r2SCAN predicts that orthorhombic MgNiZn [Imma, orthorhombic] has a computed band gap of 0.00 eV.
r2SCAN gives rhombohedral Ti2Pd3Au3 [R32, rhombohedral] a permittivity at 633 nm (ε1) of 3.8 and a permittivity at 633 nm (ε2) of 19.
r2SCAN predicts that tetragonal BaPt2GaSn [P4/nmm, tetragonal] has a colour CIELAB (L*) of 80, a colour CIELAB (a*) of -1, a colour CIELAB (b*) of 13 and a colour CIELAB (C*) of 13.
r2SCAN predicts that tetragonal CaMg2Sn2 [I4/mmm, tetragonal] has a colour CIELAB (L*) of 79, a colour CIELAB (a*) of 0.00, a colour CIELAB (b*) of 6 and a colour CIELAB (C*) of 6.
r2SCAN predicts that rhombohedral Ba6RhPdAu2 [R3, rhombohedral] has an electrons per atom (filled shells, Au 5d) of 9.9 and a band centre from the Fermi level (filled shells, Au 5d) of -4.73 eV.
r2SCAN+U predicts that Zn2Ni3O8 [C2/m] has an electrons per atom (filled shells, Zn 3d) of 9.9, a band centre from the valence band top (filled shells, Zn 3d) of -4.68 eV, an electrons per atom (filled shells, Ni 3d) of 7.9, a band centre from the valence band top (filled shells, Ni 3d) of -4.07 eV, an electrons per atom (filled shells, O 2p) of 5.0 and a band centre from the valence band top (filled shells, O 2p) of -3.43 eV.
r2SCAN+U predicts that monoclinic Ca2VF8 [C2/m, monoclinic] has a hole mass (along b) of 31 m_e.
r2SCAN+rVV10 predicts that triclinic (NH3OH)C3H2O2N9 [P1, triclinic] has a nearest neighbours (H–O) of 1.00 Å, a nearest neighbours (H–N) of 1.02 Å, a nearest neighbours (O–N) of 1.24 Å, a nearest neighbours (N–N) of 1.28 Å and a nearest neighbours (C–N) of 1.32 Å.
r2SCAN+rVV10 gives tetragonal praseodymium bismuthide [P4/mmm, tetragonal] a unscreened plasma energy of free electrons of 3.86 eV, a least unscreened plasma energy over polarisations of 2.59 eV, a lowest plasmon of 14.09 eV, a sunlight absorbed by an opaque piece of 46 %, a daylight through a 10 nm film of 23 % and a width of hyperbolic range of 0.12 eV.
r2SCAN+rVV10 gives the Mössbauer hyperfine parameters of 121Sb in orthorhombic Ca3BiSb [Pmmn, orthorhombic] an isomer shift against InSb (Sb) of 1.60 mm/s, a quadrupole coupling (Sb) of 1.74 mm/s, a field gradient Vzz (Sb) of -3.97 ×10²¹ V/m² and a field gradient's asymmetry (Sb) of 0.05.
r2SCAN+U gives Ba2CrNbO6 [Fm-3m] an electron effective mass of 0.73 electron masses.
r2SCAN gives monoclinic Mg6IrPt5 [P2/m, monoclinic] a width of hyperbolic range of 0.00 eV and a mean interband ε2 from 800 to 2500 nm of 34.